Calculated properties

| Compound | System | Functional | Remark | Result |
|---|---|---|---|---|
| CH₃C(O)CHCCHC on Ir(111) | - | rev-vdW-DF2 | - | d_min(C–Ir), adsorbate C to surface Ir 1.98 angstrom; d_min(O–Ir), adsorbate O to surface Ir 2.11 angstrom; longest C–C bond in the adsorbed species 1.50 angstrom; d_C–O of the adsorbed species 1.26 angstrom |
| HCHO on δ-Ni₂Si(100), Ni-terminated, in the b < a < c axis setting | - | optB88-vdW//rev-vdW-DF2 | the same calculation in rev-vdW-DF2 missed its lab check on binding energies | adsorption Gibbs free energy ΔG_ads(T, p) at T = 200 °C and p = 10 Pa, harmonic approximation 0.18 eV; adsorption Gibbs free energy ΔG_ads(T, p) at T = 300 °C and p = 10 Pa, harmonic approximation 0.43 eV; adsorption Gibbs free energy ΔG_ads(T, p) at T = 400 °C and p = 10 Pa, harmonic approximation 0.68 eV |
| elemental silicon | interstitial F atom adjacent to an interstitial O atom, charge 0, spin 1/2, about Cs symmetry, nucleus: Si with 4 Si at 2.31 to 2.37 Å and 1 F at 2.49 Å, 2.33 Å from the atom with the most spin | HSE | this charge is never the stable one; the isotropic part lacks core polarization | weakest principal silicon-29 hyperfine coupling -49.5 MHz; median-magnitude eigenvalue of A(²⁹Si) -49.9 MHz; largest-magnitude principal component of A(²⁹Si) -55.9 MHz |
| free-standing (001) slab of monoclinic (P21/c) ZrO₂ with 3 cation layers | clean surface | r²SCAN+rVV10 | not checked against measurements; it may have no barrier to the lower form; only metastable | layer-averaged cation Bader charge (cation layer 1, numbered from the side with the higher vacuum level) 2.60 e; layer-averaged cation Bader charge (cation layer 2, numbered from the side with the higher vacuum level) 2.67 e; layer-averaged cation Bader charge (cation layer 3, numbered from the side with the higher vacuum level) 2.58 e |
| amorphous 1:2:1 indium-gallium-zinc oxide | O vacancy holding one H (charge 0; as H on metal; the missing O was bonded to 1 In and 2 Ga; nearest metals In at 1.7 Å, Ga at 1.8 Å, In at 2.7 Å, Ga at 2.8 Å and Ga at 3.3 Å) | HSE06 on r²SCAN geometries | not checked against measurements; a learned potential made the glass; it may ionize in a larger cell; this form is never the stable one in HSE06 | standard deviation σ of the entire In, Ga and H hyperfine pattern in ESR 249.4 mT; rms width of the whole ESR spectrum from In, Ga and H hyperfine coupling with the dominant nucleus omitted 42.2 mT; spin-density participation ratio normalised to a cell of about 170 atoms 0.050 |
| CH₃CHCHC(CH₃)O adsorbed on θ-CuAl₂(001) with Al termination | - | rev-vdW-DF2 | - | d_min(C–Al), adsorbate C to surface Al 2.04 angstrom; d_min(O–Al), adsorbate O to surface Al 1.83 angstrom; longest C–C bond in the adsorbed species 1.54 angstrom; d_C–O of the adsorbed species 1.30 angstrom |
| InGaZnO₄ in the amorphous phase | Ga atom (bonded to 4 O; 3.39 Å from the defect) at an O vacancy holding one H (charge -1; as H on metal; the missing O was bonded to 2 In and 2 Zn; nearest metals Zn at 1.6 Å, Zn at 2.2 Å, In at 2.3 Å, In at 2.6 Å and Zn at 3.1 Å) | r²SCAN | not checked against measurements; a learned potential made the glass; it may ionize in a larger cell; metals trap two of the electrons, and in HSE06 such forms are almost never as stable as charge +1; includes a lasting rearrangement of the glass; without the cell's charged background, about 0.2 eV higher per unit of positive charge; with the core hole its sign may differ | initial-state Ga 1s core-level binding energy shift relative to the Ga average in the defect-free film 0.07 eV; change in the atom's initial-state Ga 1s binding energy on introducing the defect 0.14 eV |
| a single Ag adatom on bare TiN(100) | - | r²SCAN+rVV10 | the program warned about an electronic state | adatom–Ti bond length (shortest) at the most stable site 2.88 angstrom; adsorption height at the most stable site, measured from the clean surface's topmost atom 2.40 angstrom; Bader charge in the most favourable adsorption site -0.39 e; magnitude of the adatom's Hirshfeld magnetic moment (spin only) at the lowest-energy site 0.00 μ_B |
| amorphous 3:1:2 indium-gallium-zinc oxide | O atom (bonded to 3 In and 1 Zn at 2.00 to 2.24 Å), sample 5, generated by quenching, no defect introduced | LAK on r²SCAN geometries | such values missed their lab check; a learned potential made the glass | NQCC C_Q for ¹⁷O 1.56 MHz |
| B in place of one Sc atom 4.9 Å below the Al/Sc-terminated Al3Sc(111) surface | B relaxes off the site | rev-vdW-DF2 | - | vertical position of B above the clean surface's outermost atoms -3.90 angstrom; off-site displacement of B 1.71 angstrom; minimum B–Al interatomic distance 2.11 angstrom; minimum B–Sc interatomic distance 2.39 angstrom; Bader effective charge of B -2.68 e; largest shift in a host atom's position 0.12 angstrom |
| a-SiO₂ (4.1 OH/nm²) | reaction O-H* + RuCp2 → O-Ru(C5H5)* + CpH (RuCp2 = bis(cyclopentadienyl)ruthenium) at a full inhibitor layer of acetic acid (bound by AcOH + OH* → C2H3O2* + H2O; 3.4 per nm²), less one molecule per cell,, 10 Pa gas pressure, 1.45 nm² cell | transition-state theory on HSE06-D3(BJ)//r²SCAN+rVV10 | not checked against measurements; one patch of a glass that a learned potential made; the slab has a lower form; with estimated vibrations | Arrhenius activation energy of the reaction from the adsorbed state at 250 °C 2.41 eV; common logarithm of the forward reaction rate coefficient (per second, from the adsorbed state) at 250 °C -11.7; decadic logarithm of the reverse reaction rate constant, k in s⁻¹, at 250 °C 4.0; Arrhenius desorption energy E_des of the gaseous product, T = 250 °C 1.03 eV; log10 of the rate coefficient for desorption of the gaseous product in s⁻¹ at 250 °C 8.0; log10 of the reaction probability at 250 °C -22.5 |
| S impurity in a Σ5(001) twist boundary of FCC Rh | 1.38 solute atoms/nm² | r²SCAN | this method missed its lab check | minimum segregation energy over all sites, relative to the most stable bulk Rh site (negative if bound) -1.37 eV |